DFT results

Crystal	Symmetry	Case	Functional	Remark	Result
Sr2ZnTe2F2	P-4m2	Co substituting for Zn, 1 in 4	DFT (r2SCAN)	-	net spin magnetic moment per cell 3 Bohr magnetons; max. atomic spin moment m_s 2.377 Bohr magnetons
PH4I	P4/nmm, #129	Mo substitutional on P (Mo(P)), on 1 of 8 sublattice sites	r2SCAN+D3(BJ)	-	net spin magnetic moment per cell 1 Bohr magnetons
CuBC4N4	P-43m, #215	Al substitutional on Cu (Al(Cu)), on 1 of 4 sublattice sites	DFT-PBEsol	-	net spin magnetic moment per cell 2 Bohr magnetons; max. atomic spin moment m_s 0.082 Bohr magnetons
SrCaSb	I4/mmm, #139	Sn substitutional on Sb (Sn(Sb)), on 1 of 10 sublattice sites	DFT (r2SCAN)	-	net spin magnetic moment per cell 1 Bohr magnetons; max. atomic spin moment m_s 0.029 Bohr magnetons
HfTaSnSe6	P3m1, #156	vanadium substitutional on Ta, on 1 of 4 sublattice sites	DFT (LDA)	-	net spin magnetic moment per cell 2.59 Bohr magnetons; max. atomic spin moment m_s 1.857 Bohr magnetons
ReCl2Br2	Immm, #71	neutral antisite Cl on the Br sublattice (Cl(Br)) (site 1 of 2), 30 atoms per supercell	rVV10	-	net spin magnetic moment per cell 0.000 Bohr magnetons; max. atomic spin moment m_s 0.858 Bohr magnetons
SrRu2O6	P-31m, #162	In substitutional on Ru (In(Ru)), 16.7% In doping	DFT (LDA)	doubtful: the moment doesn't fit the electron count, so bands are partly filled on this k-mesh	net spin magnetic moment per cell 0.561 Bohr magnetons; max. atomic spin moment m_s 0.226 Bohr magnetons
Al3BP3As	Pmm2, #25	Se substitutional on As (Se(As)), on 1 of 4 sublattice sites	DFT (LDA)	doubtful	net spin magnetic moment per cell 0.000 Bohr magnetons; max. atomic spin moment m_s 0.000 Bohr magnetons
KSrBr3	R-3, #148	Se substitutional on Br (Se(Br)), 4.17% Se doping	DFT-PBEsol	-	net spin magnetic moment per cell 1 Bohr magnetons; max. atomic spin moment m_s 0.735 Bohr magnetons
Cd2Zn3O5	Imm2	Cu substituting for Zn (site 1 of 2), 1 in 9	DFT-PBEsol	-	net spin magnetic moment per cell 1.042 Bohr magnetons; max. atomic spin moment m_s 0.560 Bohr magnetons
Mg2CdZnS4	I-42m, #121	Bi substitutional on Cd (Bi(Cd)), on 1 of 4 sublattice sites	N12	doubtful	net spin magnetic moment per cell 0.183 Bohr magnetons; max. atomic spin moment m_s 0.052 Bohr magnetons
Zr3GeO8	I-42m, #121	Ca substitutional on Zr (Ca(Zr)) (8-fold site), on 1 of 6 sublattice sites	DD-r2SCANH	-	net spin magnetic moment per cell 2 Bohr magnetons; max. atomic spin moment m_s 0.378 Bohr magnetons
Li4WO5	P-1, #2	Co substitutional on Li (Co(Li)) (site 2 of 5), on 1 of 16 sublattice sites	EV93	-	net spin magnetic moment per cell 2 Bohr magnetons; max. atomic spin moment m_s 2.084 Bohr magnetons
Mg3V2O8	Cmce, #64	Hf substitutional on vanadium (Hf(V)), on 1 of 4 sublattice sites	PBEsol+SOC	-	net spin magnetic moment per cell 1 Bohr magnetons; max. atomic spin moment m_s 0.255 Bohr magnetons; maximum on-site orbital magnetic moment (absolute value) 0.004 Bohr magnetons
BaWO4	C2/c, #15	Zn substitutional on W (Zn(W)), on 1 of 4 sublattice sites	mBEEF	-	net spin magnetic moment per cell 4 Bohr magnetons; max. atomic spin moment m_s 0.777 Bohr magnetons
PtS	P42/mmc, #131	Rh substitutional on Pt (Rh(Pt)), on 1 of 16 sublattice sites	rev-vdW-DF2	doubtful: the moment doesn't fit the electron count, so bands are partly filled on this k-mesh	net spin magnetic moment per cell 0.763 Bohr magnetons; max. atomic spin moment m_s 0.416 Bohr magnetons
rock-salt PbSe	Fm-3m, #225	Ti substitutional on Pb (Ti(Pb)), on 1 of 16 sublattice sites	WC	doubtful: the moment doesn't fit the electron count, so bands are partly filled on this k-mesh	net spin magnetic moment per cell 1 Bohr magnetons; max. atomic spin moment m_s 1.190 Bohr magnetons
Ge2Sb4S3Te5	Cm	Cu substituting for Ge (site 2 of 2), 1 in 6	r2SCAN+rVV10	doubtful	net spin magnetic moment per cell 0.318 Bohr magnetons; max. atomic spin moment m_s 0.024 Bohr magnetons
Si2N2O	Cmc21	Sb substituting for O, 25% Sb	r2SCAN+D3(BJ)	-	net spin magnetic moment per cell 1 Bohr magnetons; max. atomic spin moment m_s 0.357 Bohr magnetons
Sn3Ge2S5Se5	P1, #1	P substitutional on S (P(S)) (site 2 of 5), on 1 of 10 sublattice sites	RS-DDH	-	net spin magnetic moment per cell 1 Bohr magnetons; max. atomic spin moment m_s 0.198 Bohr magnetons
α-NiMoO4	C2/m, #12	Ru substitutional on Ni (Ru(Ni)) (site 1 of 2), on 1 of 4 sublattice sites	DFT-PBEsol	-	net spin magnetic moment per cell 6.001 Bohr magnetons; max. atomic spin moment m_s 1.471 Bohr magnetons
ScInAl6N8	P3m1, #156	neutral Al vacancy defect (Vac(Al)) (site 3 of 6), 48 atoms per supercell	MGGAC	-	net spin magnetic moment per cell 2.97 Bohr magnetons; max. atomic spin moment m_s 0.512 Bohr magnetons
K2H2AlOF5	Cmcm, #63	Pb substitutional on Al (Pb(Al)), on 1 of 4 sublattice sites	DFT (r2SCAN)	-	net spin magnetic moment per cell 1 Bohr magnetons; max. atomic spin moment m_s 0.224 Bohr magnetons
Na2AgSbBr6	R3, #146	neutral Br vacancy defect (Vac(Br)) (site 1 of 2), 40 atoms per supercell	DFT (r2SCAN)	-	net spin magnetic moment per cell 1 Bohr magnetons; max. atomic spin moment m_s 0.429 Bohr magnetons
Sc3InS6	R3, #146	As substitutional on S (As(S)) (site 2 of 2), 4.17% As doping	DFT-PBEsol	-	net spin magnetic moment per cell 1 Bohr magnetons; max. atomic spin moment m_s 0.386 Bohr magnetons
SrMnF6	R-3m, #166	S substitutional on F (S(F)), on 1 of 24 sublattice sites	DFT-PBEsol	doubtful: the cell isn't fully relaxed	net spin magnetic moment per cell 11 Bohr magnetons; max. atomic spin moment m_s 2.485 Bohr magnetons
orthorhombic MgGeN2	-	Si substitutional on N (Si(N)) (site 2 of 2), on 1 of 16 sublattice sites	DFT-PBEsol	-	net spin magnetic moment per cell 1 Bohr magnetons; max. atomic spin moment m_s 0.263 Bohr magnetons
Mg2HgSe3	Cc, #9	Tl substitutional on Hg (Tl(Hg)), on 1 of 6 sublattice sites	hybrid DFT (HSE06)	doubtful	net spin magnetic moment per cell 1 Bohr magnetons
SrTiF5	C2/c, #15	Pb substitutional on Ti (Pb(Ti)), on 1 of 4 sublattice sites	hybrid DFT (HSE06)	-	net spin magnetic moment per cell 2 Bohr magnetons; max. atomic spin moment m_s 0.769 Bohr magnetons
BaLaNiBiO6	Cm, #8	P substitutional on Bi (P(Bi)), on 1 of 4 sublattice sites	r2SCAN+rVV10	-	net spin magnetic moment per cell 8 Bohr magnetons; max. atomic spin moment m_s 1.653 Bohr magnetons
Na2CaPbCl6	R3, #146	Se substitutional on Cl (Se(Cl)) (site 2 of 2), on 1 of 18 sublattice sites	DFT (r2SCAN)	-	net spin magnetic moment per cell 1 Bohr magnetons; max. atomic spin moment m_s 0.718 Bohr magnetons
Ba2ScTaO6	P4/mmm, #123	neutral Ba vacancy defect (Vac(Ba)), 30 atoms per supercell	DFT-PBEsol	doubtful	net spin magnetic moment per cell 0.311 Bohr magnetons; max. atomic spin moment m_s 0.048 Bohr magnetons